formula	symmetry	case	method	remark	surface formation energy [J m⁻²]
Ca3ZnAl3Sn2	P-62m	(10-10) surface, 6.3 Å film	PET-OMat-S (machine-learned potential)	-	0.7
(110)-oriented orthorhombic nickel monogermanide surface	-	5.8-Å-thick slab	MACE-MPA-0 (machine-learned potential)	-	1.4
(010)-oriented CdHg₂Zn₂Te₅ surface	R3m	8.9-Å-thick slab	DFT-HSE06	-	0.2
(11-20)-oriented Co₂Ag₂Cu surface	R3m	4.0-Å-thick slab	SevenNet-l3i5 (machine-learned potential)	-	1.3
(11-20)-oriented CoPtNiAl surface	R3m	5.4-Å-thick slab	DFT-PBEsol	-	1.9
(010)-oriented PdNi₃ surface	C2/m	3.9-Å-thick slab	MEAM (force field)	-	1.8
(100)-oriented Mg₄RhCu surface	I422	12.6-Å-thick slab	DFT-r2SCAN	-	1.4
(0001)-oriented Ta₅Mo₂ surface	R-3m	19.5-Å-thick slab	DFT-HSE06	doubtful: it includes the strain energy of another functional's geometry	3.6
(100)-oriented CaY₂As₂ surface	P4/mbm	7.8-Å-thick slab	r²SCAN+D3(BJ)	-	1.6
(100)-oriented MgHg₄Se₅ surface	I-4m2	6.5-Å-thick slab	AM05	doubtful: it includes the strain energy of another functional's geometry	0.3
(100)-oriented BaMgGa₃ surface	I-4m2	9.0-Å-thick slab	HISS	doubtful: it includes the strain energy of another functional's geometry	0.8
SrPt2InSb	P21/m	(100) surface, 9.4 Å film	rev-vdW-DF2	doubtful: it includes the strain energy of another functional's geometry	0.8
Sc5AuAl4	P4/mmm	(101) surface, 9.9 Å film	BEEF-vdW	doubtful: it includes the strain energy of another functional's geometry	1.6
MgScZr	P4/nmm	(100) surface, 8.0 Å film	HISS	doubtful: it includes the strain energy of another functional's geometry	1.4
SrTeO₄ (strontium tellurate)	C2/c	(001)-oriented surface, 4.1-Å-thick slab	SevenNet-0 (machine-learned potential)	-	0.5
MnTiF₆ (manganese fluorotitanate)	Fm-3m	(001)-oriented surface, 11.9-Å-thick slab	MACE-MPA-0 (machine-learned potential)	-	0.3